Compound & Space group & Case & Functional & Remark & Result \\
\hline
intermediate in the insertion reaction RhCl3 + SiHCl → Rh(SiHCl2)Cl2 in the gas phase & - & 2S+1 = 1, both reactant-side and product-side bonds present & ωB97X-D3(BJ) & - & r(Rh–Cl) of the scissile bond 2.55 Å; Rh-Cl Mayer bond order (bond broken by the reaction) 0.39; r_Rh–Si (bond formed during the reaction) 2.17 Å; Mayer bond index of the Rh-Si bond that the reaction creates 1.11; r_Si–Cl (bond formed during the reaction) 2.11 Å; Mayer bond index of the Si-Cl bond that the reaction creates 0.94 \\
Al2SbAs & P-4m2 & Ni on Al's site, an ordered alloy & r²SCAN+rVV10 with HSE06 band edges & a further charge may be stable; this method missed its lab check & maximum stable charge state 1 e; lowest thermodynamically stable charge state -1 e \\
Si-doped tetragonal Hf0.75Zr0.25O2 (P42/nmc) with 3.12% of the cation sites substituted & - & stress-free, Hf23Zr8SiO64 SQS supercell, one configuration & r²SCAN & the same calculation in r2SCAN+rVV10 missed its lab check; the tetragonal cell is distorted, and is tetragonal only on average; functionals disagree widely & mean static dielectric constant at fixed strain 30.0; lowest principal low-frequency permittivity at constant strain, electronic plus ionic 18.4; intermediate principal component of the static permittivity tensor (clamped) 33.5; greatest principal value of the static relative permittivity tensor at zero strain change 38.0 \\
Y,Gd-codoped polar orthorhombic (Pca2_1) ZrO2 with Y on 3.12% and Gd on 3.12% of the cation sites and compensating vacancies on 1.56% of the O sites & - & stress-free, Zr30YGdO63 SQS supercell, one configuration & GGA-PBEsol & not checked against measurements & average high-frequency dielectric constant ε∞ 5.43 \\
vacuum-separated ZrO2 (001) slab containing 6 cation planes and constructed from the non-centrosymmetric orthorhombic structure (space group Pca2_1) & - & polarization along c, 1×2 cell, OH⁻-capped positive face and H⁺-capped negative face with 2 of each per cell, 1 Al replacing Zr and 1 F replacing O per 53 Å² cell, dopants in the outermost cation layer of the H⁺-capped face & r²SCAN+rVV10 & not checked against measurements & average effective coordination number (ECN) of aluminum atoms 4.7; average bond length around aluminum 1.871 Å; avg. Al partial charge (Bader) 2.50 e; mean cation CN of F 1; average bond length around fluorine 1.950 Å; avg. F partial charge (Bader) -0.73 e \\
the reaction Si2H6* → 2 SiH3* on Si-terminated TaSi2(10-12) precovered with 7.9 CH3O per nm² & - & 1.53 nm² cell & rev-vdW-DF2 & the layer has a lower arrangement that the search missed; the surface itself rearranges; counts from the reactant's rearranged layer; the top may be too high, as its layer is in a higher form than the reactant's; the search may have missed a lower arrangement of the layer; may include a further rebuilding of the surface & stretched Si–Si distance of the dissociating bond in the transition state 3.49 Å; abs(ν_imag) at the TS, rigid slab 74 1/cm; transition-state net Bader charge of the adsorbate -0.61 e; ZPE correction to Ea,fwd 0.00 eV \\
homogeneous gas reaction in which PtCl2(CO) oxidatively adds PH3 to afford PtH(PH2)Cl2(CO) & - & - & ωB97X-D3(BJ) & a species has a lower, rearranged form; the bond is only partly broken in the product & Hirshfeld charge on Pt in the product 0.33 e \\
BAs (F-43m) with 3.12% of the B atoms replaced by Cd (1.1×10²¹ cm⁻³) & - & periodic charge-neutral doping, pristine r2SCAN lattice constants, SOC not included & TASK on r²SCAN geometries & not checked against measurements & unfolded spectral weight at the Fermi level 57 %; Cd-projected weight of the band at EF 10 %; pre-doping band weight on the replaced atom at EF 1.3 % \\